Simulation summary

We ran transition-state theory on optB88-vdW//r2SCAN+rVV10 on tris(cyclopentadienyl)lanthanum adsorbed on a full inhibitor layer of butanethiol (bound by BuSH + OH* → C4H9S* + H2O; 3.3 per nm²), less one molecule per cell, on amorphous HfO2 with 6.7 OH/nm² (simulation cell cross-section 1.19 nm²) (remark: not checked against measurements; one patch of a glass that a learned potential made; with estimated vibrations) and found that its Arrhenius Ea for molecular desorption at 250 °C is 1.68 eV, its base-10 logarithm of the rate constant for desorption of the intact molecule in s⁻¹ at 150 °C is -0.8, its base-10 logarithm of the rate constant for desorption of the intact molecule in s⁻¹ at 250 °C is 3.1 and its base-10 logarithm of the rate constant for desorption of the intact molecule in s⁻¹ at 350 °C is 5.6.